Computed values

| Formula | Method | Remark | Result |
|---|---|---|---|
| ZnO(10-10)–Nb3Au2 interface | r2SCAN with HSE06 band edges | this method failed its lab check | φBn -0.06 eV; φBp 2.56 eV |
| Ir(001) coating on Ta2O5(100) (B-type pentoxide type) | r2SCAN+rVV10 with HSE06 band edges | - | φBn 1.62 eV |